hybrid DFT (HSE06) run on (10-10)-oriented BaV2CoO8 surface (space group No. 147), film thickness 4.5 Å (remark: doubtful: this k-mesh is coarse for a metal) finished: electron affinity = 6.23 eV
MACE-MPA-0 (machine-learned potential) run on TaWN2 (space group P3m1), (11-20) surface, 4.5 Å film (remark: doubtful: the cells may differ in a second way, such as a distortion that only some of them made, so their differences needn't come from the stated change) finished: surface energy = 1.31 J/m²
MACE-MPA-0+D3(BJ) (machine-learned potential) run on Rb2LiTiCl6 (space group No. 164), neutral Ti self-interstitial (Ti_i), pure-element reservoirs, 30-atom supercell finished: formation energy = 1.68 eV
SOGGA run on (11-20)-oriented Pb4SnSeTe4 surface (space group No. 166), film thickness 9.0 Å finished: computed band gap = 0.78 eV
hybrid DFT (HSE06) run on ZrTi4 (space group No. 12) finished: density of states within about 0.4 eV of the Fermi level = 1.022 states/eV per atom
BEEF-vdW run on Ba2MgZn3Si4 (space group No. 115) finished: density of states within about 0.4 eV of the Fermi level = 0.252 states/eV per atom
SevenNet-0 (machine-learned potential) run on Hf3In (space group No. 194) finished: volume = 22.0 Å³ per atom
DFT (r2SCAN) run on Zr2InSn (space group No. 123) finished: lattice constant a = 4.488 Å, lattice constant c = 4.380 Å
DFT (r2SCAN) run on (010)-oriented Y3Pt2PdIn2Sn surface (space group No. 38), film thickness 6.6 Å finished: work function = 3.43 eV
hybrid DFT (HSE06) run on (010)-oriented MgInBr3 surface (space group No. 62), film thickness 3.9 Å finished: electron affinity = 2.40 eV
r2SCAN+rVV10 run on (110)-oriented KBaHgSb surface (space group No. 216), film thickness 8.7 Å finished: ionization potential = 3.17 eV
DFT (r2SCAN) run on Nb6WRh (space group Pm-3) finished: density of states within about 0.4 eV of the Fermi level = 0.941 states/eV per atom
PET-OMat-S (machine-learned potential) run on PtCoMn4 (space group No. 11) finished: volume = 12.5 Å³ per atom
r2SCAN+rVV10 run on ScAlO3 (space group P21/m), (010) surface, 11.3 Å film finished: computed band gap = 4.13 eV
DFT (r2SCAN) run on BaPd4B (space group Pnma), (001) surface, 11.9 Å film finished: surface energy = 0.98 J/m²
r2SCAN+SOC run on Mg2WPd9 (space group No. 123), Al replacing Mg (Al_Mg), 1/8 substitution finished: density of states within about 0.4 eV of the Fermi level = 0.587 states/eV per atom